Ti7VMo4Co4 (space group Fd-3m) (far pair) was studied in AM05, where its electronic DOS in a window of about ±0.4 eV centered on the Fermi energy equals 0.884 states/eV per atom.
A neutral N vacancy (V$_{\mathrm{N}}$) (4-fold site) in WYN$_{3}$ (space group #63) (30-site supercell) was studied in r²SCAN, where its average outward displacement of the defect's nearest neighbors equals 0.122 angstrom and its largest displacement of a host atom equals 0.187 angstrom.
Within HSE, a neutral Ti-on-In antisite in Ti2WIn (space group P4/mmm) (32-atom cell) is found to have an electronic DOS in a window of about ±0.4 eV centered on the Fermi energy of 0.508 states/eV per atom.
The (010) surface of Cd2SeTe (space group Cm) (6.7 Å film) was studied in GGA-PBEsol, where its electron affinity equals 3.88 eV.
Within r²SCAN, a neutral Ge-on-Si antisite (Ge$_{\mathrm{Si}}$) in ordered TiSi$_{0.5}$Ge$_{0.5}$ (space group #47) (32-site supercell) is found to have an electronic DOS in a window of about ±0.4 eV centered on the Fermi energy of 0.560 states/eV per atom.
A Cu atom occupying a Pt lattice site (Cu$_{\mathrm{Pt}}$) in AgPtNb$_{6}$ (space group #200) (site fraction 1/4) was studied in r²SCAN, where its a-axis length equals 5.187 angstrom, its average nearest-neighbor distance at the 12-coordinate dopant site equals 2.850 angstrom and its volumetric strain based on volume per atom equals -0.488 %.
The (110) surface plane of Cu$_{4}$ScY$_{5}$ (space group #123) (7.3 Å thick film) was studied in HSE, where its computed E$_{gap}$ equals 0.00 eV.
A (010) slab of Rh$_{2}$Ti (thickness ≈ 8 Å, Ni substituted for the outermost Rh) was studied in HSE, where its electronic DOS in a window of about ±0.2 eV centered on the Fermi energy equals 0.483 states/eV per atom.
La5Ag3 (space group P4/mmm) was studied in r²SCAN+D3(BJ), where its electronic DOS in a window of about ±0.2 eV centered on the Fermi energy equals 1.073 states/eV per atom.
Within HISS, the (101) surface plane of AuCo$_{2}$Hf$_{2}$ (space group #127) (10.2 Å thick film) is found to have a computed E$_{gap}$ of 0.00 eV.
Al$_{4}$In$_{3}$ScN$_{8}$ (space group #156) was studied in BEEF-vdW, where its E$_{f}$ equals -0.74 eV per atom.
An Al atom occupying a Cu lattice site (Al$_{\mathrm{Cu}}$) (site 2 of 2) in Cu$_{3}$SbS$_{4}$ (space group #31) (site fraction 1/12) was studied in PET-OMAD-S (machine-learned potential), where its ΔE$_{sub}$ equals -1.52 eV.